Simulation summary

Q: What does r2SCAN-D4//ωB97X-D3(BJ) give for the dipolar dissociation (DD) channel e⁻ + InCl2(NH3) → Cl⁻ + [InCl(NH3)]⁺ + e⁻ (gas phase) (remark: not checked against measurements)?
A: The thermochemical threshold energy at 0 K is 6.93 eV.

Task: estimate the r2SCAN+rVV10 on rev-vdW-DF2 geometries result for an ordered monolayer of the carboxylic acid C12H24O2 (R-COOH → RCOO* + H*, R = undecyl, H* on a surface anion) on Al2O3(0001) (α phase, clean surface) (surface density 5.11 molecules per nm², 1 in each cell) (remark: not checked against measurements).
Answer: reaction energy per molecule (from the uncoated surface and the gas, negative if favourable) -3.12 eV

Q: What does r2SCAN on r2SCAN+rVV10 geometries give for intact adsorbed N2H4 on amorphous SiO2 bearing 4.1 OH groups per square nanometer (adsorption density 0.69 nm⁻²) (remark: one small patch, and a learned potential made the glass; the surface is metastable, as it has a lower form)?
A: The shift of the vacuum level by the adsorbate (relative to the adsorbate-free surface) is -0.13 eV.

Task: estimate the HSE06-D3(BJ)//r2SCAN+rVV10 result for the reaction WF6 → WF5* + F* on amorphous HfO2 surface bearing 6.7 OH groups per nm² (1.19 nm² surface unit cell) (remark: not checked against measurements; one patch of a glass that a learned potential made; other bonds change too).
Answer: reaction energy (from the separated reactants to the adsorbed products, with the surface annealed) -2.11 eV